Calculated properties

orthorhombic Sc₅Ge₂Te₂ in Cmce, #64, arsenic dopant on a germanium site (AsGe), 1 in 8 by HSE06 → electronic DOS in a window of about ±0.4 eV centered on the Fermi energy 0.635 states/eV per atom
HfZrGe2 in Pmc21, (010) surface, 10.7 Å film by HSE06 → calculated band-gap energy 0.00 eV
TiV5 in P2/m by HSE06 → calculated band-gap energy 0.00 eV
(110)-oriented cubic Cs₂KRhF₆ surface in Fm3̄m, #225, 6.4 Å film by HSE06 → mean nearest-neighbour (NN) spacing 2.220 angstrom, distance between the top and bottom atomic planes of the slab 5.362 angstrom, shortest interatomic distance d_min 1.950 angstrom